[r2SCAN] CrVON (Pmm2): density = 5.94 g/cm³, energy above competing phases = 201 meV/atom, cohesive energy = 5.44 eV/atom
[Meep, on r2SCAN with the gap of HSE06] Na2MgCd3Al2Te8 (#81): wire-grid transmittance at 248 nm = 41 %
[r2SCAN+rVV10] Pd2Se3 (#59): density = 6.30 g/cm³, energy above competing phases = 35 meV/atom, cohesive energy = 3.69 eV/atom
[HSE06] cubic silver orthophosphate: calculated least direct gap = 1.91 eV, calculated band gap with spin-orbit coupling = 1.76 eV
[HSE06] CsBaCuO2 (Pnma), temperature: 300: lattice thermal conductivity in its best direction at 300 K by the Boltzmann equation in HSE06 = 1.74 W/(m K), mean lattice thermal conductivity with one isotope of each element at 300 K by the Boltzmann equation in HSE06 = 1.61 W/(m K), share of the heat-carrying phonons' scattering that is by four-phonon collisions at 300 K by the Boltzmann equation in HSE06 = 10.4 %, free path beyond which half of the heat is carried at 300 K by the Boltzmann equation in HSE06 = 20.4 nm, lattice thermal conductivity along a at 300 K by the Boltzmann equation in HSE06 = 1.34 W/(m K), lattice thermal conductivity along b at 300 K by the Boltzmann equation in HSE06 = 1.74 W/(m K)
[Boltzmann equation in the hybrid HSE06] Ba6Ni5O15 (#155), temperature: 300 (remark: without scattering by spins): mean lattice thermal conductivity at 300 K by the Boltzmann equation in HSE06 = 2.14 W/(m K), lattice thermal conductivity in its worst direction at 300 K by the Boltzmann equation in HSE06 = 1.84 W/(m K), ratio of the best direction's lattice thermal conductivity to the worst's at 300 K by the Boltzmann equation in HSE06 = 1.49
[r2SCAN+U] NaLa2FeO6 (#14): shear modulus = 58 GPa, Young's modulus = 147 GPa
[r2SCAN] Gd2SiB (Amm2): net magnetic moment = 0.00 μB per atom